Calculated properties

ordered SrZn0.5Cd0.5OTe (Cm) was studied in HSE06 hybrid DFT, where its mean nearest-neighbour (NN) distance of zinc for a coordination number of 2 equals 1.944 angstrom and its mean nearest-neighbour (NN) distance of cadmium for a coordination number of 2 equals 2.197 angstrom.